First-principles data

With optPBE-vdW, we obtain for Vac$_{\mathrm{Ir}}$ (q = 0) in SrIr$_{2}$Zn [No. 166] (periodic cell with 32 atoms) an electronic density of states near the Fermi level (within about 0.4 eV) of 0.665 states/eV per atom.